Within PBEsol+D3(BJ), the MgZn2SSe2(010) surface (Imm2, No. 44) (10.0-Å-thick slab) is found to have a calculated smallest direct gap of 1.961 eV.
A neutral Al-on-As antisite (Al_As) (site 6 of 7) in ordered Ga0.375Al0.625As0.875Sb0.125 (Cm, No. 8) (relative to the pure elements, supercell of 32 atoms) was studied in r2SCAN+D3(BJ) (remark: doubtful: it includes the strain energy of another functional's geometry), where its defect formation energy equals 3.99 eV.
A neutral B vacancy defect (Vac_B) (site 2 of 2) in ErAl3B4O12 (R32, No. 155) (40-atom supercell) was studied in DFT (PBEsol), where its mean outward shift of the defect site's first shell of neighbours equals 0.064 Å and its largest shift of a host atom equals 0.162 Å.
Within r2SCAN meta-GGA, the (110) surface of UNi2In (Fm-3m) (4.5 Å film) (remark: doubtful) is found to have a work function of 2.86 eV.
ordered Cu2Si0.5Ge0.5 (Imma, No. 74) was studied in SCAN+rVV10 (remark: doubtful: it includes the strain energy of another functional's geometry), where its energy of mixing from Cu2Ge and Cu2Si in the P4/nmm structure equals 5.763 meV/atom.
Within DFT (PBEsol), full-Heusler TiMn2Al is found to have a density of states within about 0.2 eV of the Fermi level of 0.575 states/eV per atom, a mean Fermi velocity of 1.836 10⁵ m/s, a spin polarisation near the Fermi level of -86.92 % and a largest spin moment on one atom of 1.762 μB.
NaLiV2Se4 (C2/m) was studied in GW (G₀W₀@r2SCAN), where its calculated band gap equals 0.70 eV.
Within HSE06 hybrid DFT, the AgAuS2(010) surface (C2/m, No. 12) (3.6-Å-thick slab) is found to have a density of states within about 0.2 eV of the Fermi level of 0.574 states/eV per atom.